First-principles data

[Boltzmann equation in PET-MAD, on a structure that the potential relaxed and DFT didn't] As2 Ga2 Si1 [I-4, No. 82], temperature: 300, grain: 50: ratio of coherences' conductivity κC to total lattice thermal conductivity at 300 K (Boltzmann equation, machine-learned force field) = 0.0 %, proportion of heat-carrying phonon scattering due to 4-phonon interactions at 300 K (Peierls-Boltzmann equation, machine-learning force field) = 9 %, MFP below which phonons contribute 50% of κ_lat at 300 K (ML potential, BTE) = 284.0 nm, mean phonon thermal conductivity κph at 300 K and 50 nm grain size from the Boltzmann transport equation with a machine-learned interatomic potential = 6.53 W m-1 K-1
[Boltzmann equation in PET-OMat, on a structure that the potential relaxed and DFT didn't] BaCeN2 (barium cerium nitride) [P63/mmc, No. 194], temperature: 300: ratio of coherences' conductivity κC to total lattice thermal conductivity at 300 K (Boltzmann equation, machine-learned force field) = 13 %, proportion of heat-carrying phonon scattering due to 4-phonon interactions at 300 K (Peierls-Boltzmann equation, machine-learning force field) = 8 %, MFP below which phonons contribute 50% of κ_lat at 300 K (ML potential, BTE) = 5.9 nm
[Boltzmann equation in PET-MAD, on a structure that the potential relaxed and DFT didn't] monoclinic aluminum niobate, temperature: 300: ratio of coherences' conductivity κC to total lattice thermal conductivity at 300 K (Boltzmann equation, machine-learned force field) = 3 %, proportion of heat-carrying phonon scattering due to 4-phonon interactions at 300 K (Peierls-Boltzmann equation, machine-learning force field) = 5 %, MFP below which phonons contribute 50% of κ_lat at 300 K (ML potential, BTE) = 49.3 nm
[Boltzmann equation in PET-MAD, on a structure that the potential relaxed and DFT didn't] YBO3 (yttrium borate) [C2/c, No. 15], temperature: 300, grain: 20: ratio of coherences' conductivity κC to total lattice thermal conductivity at 300 K (Boltzmann equation, machine-learned force field) = 7 %, proportion of heat-carrying phonon scattering due to 4-phonon interactions at 300 K (Peierls-Boltzmann equation, machine-learning force field) = 3 %, MFP below which phonons contribute 50% of κ_lat at 300 K (ML potential, BTE) = 50.4 nm, mean phonon thermal conductivity κph at 300 K and 20 nm grain size from the Boltzmann transport equation with a machine-learned interatomic potential = 2.38 W m-1 K-1
[Boltzmann equation in PET-MAD, on a structure that the potential relaxed and DFT didn't] KTcO4 (potassium pertechnetate) [I41/a, No. 88], temperature: 300: ratio of coherences' conductivity κC to total lattice thermal conductivity at 300 K (Boltzmann equation, machine-learned force field) = 23 %, proportion of heat-carrying phonon scattering due to 4-phonon interactions at 300 K (Peierls-Boltzmann equation, machine-learning force field) = 26 %, MFP below which phonons contribute 50% of κ_lat at 300 K (ML potential, BTE) = 6.5 nm
[Boltzmann equation in PET-MAD, on a structure that the potential relaxed and DFT didn't] Na2CaMgSb2 (sodium calcium magnesium antimonide) [Pmc21, No. 26], temperature: 300: ratio of coherences' conductivity κC to total lattice thermal conductivity at 300 K (Boltzmann equation, machine-learned force field) = 10 %, proportion of heat-carrying phonon scattering due to 4-phonon interactions at 300 K (Peierls-Boltzmann equation, machine-learning force field) = 9 %, MFP below which phonons contribute 50% of κ_lat at 300 K (ML potential, BTE) = 13.9 nm
[Boltzmann equation in PET-MAD, on a structure that the potential relaxed and DFT didn't] LaLuO3 [Pnma], temperature: 300: ratio of coherences' conductivity κC to total lattice thermal conductivity at 300 K (Boltzmann equation, machine-learned force field) = 15 %, proportion of heat-carrying phonon scattering due to 4-phonon interactions at 300 K (Peierls-Boltzmann equation, machine-learning force field) = 10 %, MFP below which phonons contribute 50% of κ_lat at 300 K (ML potential, BTE) = 26.6 nm
[Boltzmann equation in PET-OMat, on a structure that the potential relaxed and DFT didn't] Cl1 Er1 S1 [Pmmn, No. 59], temperature: 300: ratio of coherences' conductivity κC to total lattice thermal conductivity at 300 K (Boltzmann equation, machine-learned force field) = 2 %, proportion of heat-carrying phonon scattering due to 4-phonon interactions at 300 K (Peierls-Boltzmann equation, machine-learning force field) = 15 %, MFP below which phonons contribute 50% of κ_lat at 300 K (ML potential, BTE) = 63.0 nm